r2SCAN+rVV10 run on X2-Sc2SiO5, (10-1)-oriented surface finished: semilocal EA = 2.99 eV, IE (semilocal DFT) = 8.06 eV
DFT (r2SCAN) run on InAlSb2 (space group P-4m2), (100) surface finished: semilocal EA = 3.88 eV, IE (semilocal DFT) = 4.85 eV
r2SCAN+rVV10 run on monoclinic SrFeTeO6 (space group No. 5), (001)-oriented surface (remark: about 2.2 eV more on a face of like energy; a learned potential puts a cut that couldn't be used 0.18 J/m² lower) finished: semilocal EA = 2.76 eV, IE (semilocal DFT) = 3.61 eV
r2SCAN+rVV10 run on orthorhombic BaSm2S4 (space group No. 62), (001)-oriented surface (remark: about 1.5 eV less on a face of like energy; 4f levels left out) finished: semilocal EA = 4.02 eV, IE (semilocal DFT) = 6.02 eV
DFT (r2SCAN) run on RbCdBr3 (space group Pnma), (011) surface (remark: about 0.3 eV less on a face of like energy) finished: semilocal EA = 3.49 eV, IE (semilocal DFT) = 6.98 eV
r2SCAN+rVV10 run on orthorhombic Li2C2 (space group No. 71), (101)-oriented surface finished: semilocal EA = 1.98 eV, IE (semilocal DFT) = 5.69 eV
r2SCAN+rVV10 run on tetragonal MgIn2Te4 (space group No. 82), (100)-oriented surface (remark: about 0.7 eV less on a face of like energy) finished: semilocal EA = 4.43 eV, IE (semilocal DFT) = 6.12 eV
r2SCAN+rVV10 run on monoclinic Mg3Si4O10(O2) (space group No. 9), (001)-oriented surface finished: semilocal EA = 4.04 eV, IE (semilocal DFT) = 7.81 eV
DFT (r2SCAN) run on LaBO3 (space group Pnma), (101) surface finished: semilocal EA = 0.61 eV, IE (semilocal DFT) = 5.86 eV
r2SCAN+rVV10 run on trigonal Pb2Bi2Po2S3 (space group No. 164), (0001)-oriented surface finished: semilocal EA = 4.23 eV, IE (semilocal DFT) = 4.68 eV
r2SCAN+rVV10 run on monoclinic ordered TlI0.4Cl0.6 (space group No. 12), (001)-oriented surface (remark: about 0.5 eV less on a face of like energy) finished: semilocal EA = 3.09 eV, IE (semilocal DFT) = 5.44 eV
r2SCAN+rVV10 run on α-LiFePO4, (101)-oriented surface finished: semilocal EA = 1.80 eV, IE (semilocal DFT) = 3.14 eV
r2SCAN+rVV10 run on rhombohedral CdGa4As4S (space group No. 160), (01-120)-oriented surface finished: semilocal EA = 4.47 eV, IE (semilocal DFT) = 5.22 eV
DFT (r2SCAN) run on tetragonal CaMo2O4 (space group No. 119), (100)-oriented surface finished: semilocal EA = 4.79 eV, IE (semilocal DFT) = 5.44 eV
r2SCAN+rVV10 run on ilmenite-type MgSnO3, (0001)-oriented surface finished: semilocal EA = 2.68 eV, IE (semilocal DFT) = 6.22 eV
DFT (r2SCAN) run on orthorhombic ordered ZnSn0.5Ge0.5N2 (space group No. 31), (010)-oriented surface finished: semilocal EA = 4.55 eV, IE (semilocal DFT) = 5.57 eV
DFT (r2SCAN) run on triclinic Na2Te4O9 (space group No. 2), (010)-oriented surface finished: semilocal EA = 2.79 eV, IE (semilocal DFT) = 6.30 eV
r2SCAN+rVV10 run on rhombohedral ZnSiF6 (space group No. 148), (01-12)-oriented surface finished: semilocal EA = 3.68 eV, IE (semilocal DFT) = 10.51 eV
r2SCAN+rVV10 run on cubic ordered CdTe0.25S0.75 (space group No. 215), (110)-oriented surface finished: semilocal EA = 4.89 eV, IE (semilocal DFT) = 5.99 eV
r2SCAN+rVV10 run on rhombohedral Mg2P2Se6 (space group No. 148), (0001)-oriented surface finished: semilocal EA = 3.84 eV, IE (semilocal DFT) = 6.29 eV
DFT (r2SCAN) run on LuAlO3 (space group Pnma), (100) surface (remark: about 0.6 eV less on a face of like energy) finished: semilocal EA = 0.30 eV, IE (semilocal DFT) = 7.08 eV
r2SCAN+rVV10 run on orthorhombic Sn2O(CN2) (space group No. 56), (111)-oriented surface (remark: about 0.3 eV more on a face of like energy) finished: semilocal EA = 3.48 eV, IE (semilocal DFT) = 4.78 eV
r2SCAN+rVV10 run on cubic ordered Hg0.125Cd0.875Te (space group No. 216), (110)-oriented surface finished: semilocal EA = 4.60 eV, IE (semilocal DFT) = 5.46 eV
r2SCAN+rVV10 run on rhombohedral HgGa2Se2 (space group No. 166), (0001)-oriented surface finished: semilocal EA = 4.13 eV, IE (semilocal DFT) = 5.49 eV
r2SCAN+rVV10 run on tetradymite-type Sb2Te2Se, (0001)-oriented surface finished: semilocal EA = 4.24 eV, IE (semilocal DFT) = 4.40 eV
r2SCAN+rVV10 run on AlSe (space group R-3m), (0001) surface finished: semilocal EA = 4.06 eV, IE (semilocal DFT) = 5.40 eV
r2SCAN+rVV10 run on rhombohedral Bi3InTe6 (space group No. 160), (0001)-oriented surface (remark: from the mean of two unlike faces) finished: semilocal EA = 5.00 eV, IE (semilocal DFT) = 5.29 eV
r2SCAN+rVV10 run on monoclinic Y2Cl3 (space group No. 12), (20-1)-oriented surface finished: semilocal EA = 2.93 eV, IE (semilocal DFT) = 3.76 eV
r2SCAN+rVV10 run on monoclinic Ti(CO3)2 (space group No. 14), (001)-oriented surface (remark: about 0.6 eV less on a face of like energy) finished: semilocal EA = 6.88 eV, IE (semilocal DFT) = 9.23 eV
r2SCAN+rVV10 run on orthorhombic Y3CoO6 (space group No. 36), (110)-oriented surface finished: semilocal EA = 3.65 eV, IE (semilocal DFT) = 4.62 eV
r2SCAN+rVV10 run on monoclinic Bi2In4Te9 (space group No. 11), (101)-oriented surface finished: semilocal EA = 4.09 eV, IE (semilocal DFT) = 4.73 eV
r2SCAN+rVV10 run on Mg2GeO4 (space group Fd-3m), (100) surface finished: semilocal EA = 5.02 eV, IE (semilocal DFT) = 9.15 eV